Relaxed structures from a DFT study of the gas-phase addition Ta((CH3)3CN)(N(CH3)2)3 + Si2H6 → Ta(SiH3NC(CH3)3)(N(CH3)2)3(SiH3)

They can include metastable forms and fragments. Learned potentials proposed many of the starting structures.

A free molecule (10 C, 33 H, 4 N, 2 Si and 1 Ta atoms, singlet), relaxed in ωB97X-D3(BJ):
50
pbc="F F F"
Ta 0.105 -0.333 0.467
C -0.304 1.43 -3.454
H 0.119 0.476 -3.805
H -1.135 1.703 -4.122
H 0.469 2.209 -3.558
C -0.796 1.317 -2.005
C -1.351 2.669 -1.538
H -1.767 2.573 -0.526
H -2.15 3.018 -2.212
H -0.557 3.432 -1.521
C -1.914 0.266 -1.936
H -2.745 0.536 -2.605
H -1.548 -0.728 -2.234
H -2.326 0.203 -0.916
N 0.319 0.898 -1.117
Si 1.911 1.494 -1.361
H 2.662 1.202 -0.113
H 1.948 2.968 -1.579
H 2.639 0.858 -2.495
C 1.313 -3.145 0.178
H 2.318 -3.49 -0.13
H 1.308 -3.013 1.268
H 0.596 -3.949 -0.073
N 0.976 -1.898 -0.498
C 0.935 -2.129 -1.934
H 1.877 -2.6 -2.272
H 0.106 -2.808 -2.214
H 0.811 -1.184 -2.475
C -2.467 0.827 2.152
H -3.071 1.698 1.828
H -2.387 0.885 3.256
H -3.022 -0.083 1.898
N -1.164 0.833 1.529
C -0.455 2.066 1.861
H 0.546 2.101 1.398
H -0.307 2.166 2.952
H -1.003 2.959 1.507
C 1.043 -0.399 3.373
H -0.036 -0.244 3.494
H 1.319 -1.318 3.923
H 1.581 0.445 3.848
N 1.394 -0.526 1.966
C 2.818 -0.771 1.805
H 3.131 -1.656 2.391
H 3.413 0.092 2.158
H 3.065 -0.954 0.752
Si -1.765 -2.174 0.644
H -3.203 -1.773 0.724
H -1.72 -3.112 -0.523
H -1.53 -3.034 1.85
